crystal; symmetry; system; theory; calculated electronic band gap [eV]; expt.
BZT (barium zinc tantalate); -; -; r2SCAN meta-GGA; 3.99; -
InSe; C2/m; start: HSE06; GW (G0W0@HSE06); 2.08; InSe (phase not stated): band gap 1.3 eV (300 K)
Cu2Ni2MnF10; P21/c; -; r2SCAN+U; 0.80; -
FeRbSiO4; P63, hexagonal; -; DFT (PBE); 1.81; -